[DFT (r2SCAN)] ThGeTe (space group I4/mmm): unit cell dimension a = 4.230 Å, unit-cell edge length c = 18.42 Å
[HSE06@PBE] scheelite-type BaWO4, (0 0 1) surface, 12.9 Å thick film: calculated band gap = 6.27 eV